DFT results

* triclinic Nb₂NiO₆ (P1̄): r2SCAN+U onset of opposite-spin states below the top of the valence band 0.17 eV, E_CBM(opposite spin) − E_CBM 0.16 eV
* orthorhombic AlNiY (Pnma): r²SCAN ε2^inter(0.5 eV) 52, ε2^inter(0.75 eV) 41, ε2^inter(1 eV) 42, ε2^inter(1.25 eV) 38, ε2^inter(1.5 eV) 26, ε2^inter(2 eV) 23
* Tl3Nd2HoS6 (C2/m): HSE06 (remark: 4f levels left out) theoretical smallest valence-to-conduction band separation at the same k-point 2.64 eV, theoretical SOC-corrected band gap 2.13 eV, theoretical smallest direct gap including spin–orbit coupling (SOC) 2.47 eV
* Y4ZnInAl2 (R-3m): r²SCAN real relative permittivity (n² − k²) at 633 nm -1.2, ε″(633 nm) 29
* monoclinic AuBaPdSb₂ (P2₁/m): r2SCAN+rVV10 ε2^inter(0.5 eV) 78, ε2^inter(0.75 eV) 48, ε2^inter(1 eV) 25, ε2^inter(1.25 eV) 16, ε2^inter(1.5 eV) 11, ε2^inter(2 eV) 11
* Y6BiS4 (Cmcm): HSE06 theoretical band gap 0.0 eV
* monoclinic La₂Nb₃Si₄ (P2₁/c): r²SCAN ωp 2.12 eV, √⟨v_F²⟩ 2.46 ×10⁵ m/s, ρ·λ 29.0 ×10⁻¹⁶ Ω m², minimum unscreened plasma frequency 1.74 eV, largest principal plasma frequency 2.36 eV, ρλ along the most favorable axis 24.7 ×10⁻¹⁶ Ω m²
* triclinic (C₆H₈N₂)(C₆I₂F₄) (P1̄): r2SCAN+rVV10 unsigned quadrupole coupling constant (QCC) of I 2159 MHz, highest nuclear quadrupole resonance frequency of iodine 647 MHz
* matlockite-type BrFSr (P4/nmm): r2SCAN shifted to the HSE06 gap photon energy hν at the 1 per micron onset of direct absorption 6.65 eV, theoretical onset energy in excess of the band gap Eg 0.18 eV, photon energy hν at the 10 per micron onset of direct absorption 7.20 eV, direct absorption coefficient at 589 nm 0.00 per μm, ideal PCE at 0.5 μm absorber thickness (direct transitions only) 0.0 %
* DyMg (Pm-3m): r²SCAN elastic shear modulus 21.7 GPa, modulus of elasticity in tension 55.6 GPa, Poisson ratio (ν) 0.28, theoretical density 5.70 g/cm³, inverse volume compressibility 42.3 GPa, universal anisotropic index 3.9
* tetragonal Au₈In (I4/mmm): r²SCAN EFG Vzz (In) 0.65 ×10²¹ V/m², electric field gradient asymmetry η at the indium nucleus 0.27, unsigned quadrupole coupling constant (QCC) of In 12.2 MHz, highest nuclear quadrupole resonance frequency of indium 2.02 MHz
* orthorhombic Ga₇Ni₂Y₃ (Cmmm): r²SCAN average partial charge on yttrium by Bader partitioning 1.64 e, average partial charge on nickel by Bader partitioning -0.85 e, average partial charge on gallium by Bader partitioning -0.46 e
* hexagonal GaInO₇Zn₄ (P6₃/mmc): r²SCAN average partial charge on zinc by Bader partitioning 1.30 e, average partial charge on indium by Bader partitioning 1.95 e, average partial charge on gallium by Bader partitioning 1.97 e, average partial charge on oxygen by Bader partitioning -1.30 e
* orthorhombic C₅H₆ClN₃O (Pnma): r2SCAN+SOC r2SCAN Eg w/ SOC 4.05 eV
* monoclinic Ca₂NiO₆Sb (P2₁/m): r2SCAN+U ωp 0.22 eV, √⟨v_F²⟩ 0.88 ×10⁵ m/s, minimum unscreened plasma frequency 0.18 eV, largest principal plasma frequency 0.25 eV, ρλ along the most favorable axis 878 ×10⁻¹⁶ Ω m², spin polarization of the current 100 %
* monoclinic Ag₂Au₃Pt₂ (C2/m): r²SCAN L* 82, a* (CIELAB colour) 2, b* value 5, C* (CIELAB color) 5
* orthorhombic Ag₂Au₉Sr₃ (Immm): r²SCAN worst-axis resistivity scaling figure of merit ρ0 × λ 33.8 ×10⁻¹⁶ Ω m²
* tetragonal LaRh₂Si₂ (I4/mmm): r²SCAN average partial charge on lanthanum by Bader partitioning 1.56 e, average partial charge on rhodium by Bader partitioning -0.96 e, average partial charge on silicon by Bader partitioning 0.18 e
* CePt2In (P63/mmc): r²SCAN atomic volume 21 Å³ per atom
* monoclinic ordered Cs₀.₅Rb₀.₅SbO₂ (C2): r²SCAN n-type DOS effective mass 1.8 mₑ, effective DOS Nc (T = 300 K) 6.1e+19 per cm³, spacing of the two lowest CBs 1.06 eV, mh 3.4 mₑ, density-of-states mass md* for holes 8.8 mₑ, hole effective density of states (Nv) at 300 K 6.6e+20 per cm³
* GdCr2Si2 (I4/mmm): r²SCAN elastic shear modulus 70.1 GPa, modulus of elasticity in tension 170 GPa, Poisson ratio (ν) 0.21, theoretical density 6.12 g/cm³, inverse volume compressibility 98.0 GPa, universal anisotropic index 0.43
* orthorhombic AuIn₂Pd₂ (Cmc2₁): r²SCAN formation energy from the elements -0.4 eV/atom
* rhombohedral C₃N₄OTi₈ (R3̄m): r²SCAN 3d-projected electron count per Ti site in the occupied bands 2.6, occupied Ti 3d band center relative to the Fermi level -3.88 eV, 2p-projected electron count per C site in the occupied bands 3.4, occupied C 2p band center relative to the Fermi level -3.86 eV, 2p-projected electron count per O site in the occupied bands 5.0, occupied O 2p band center relative to the Fermi level -6.81 eV
* monoclinic CePdRbTe₃ (P2₁/m): r2SCAN+rVV10 density of states at the Fermi energy including spin-orbit interaction 0.29 per eV per atom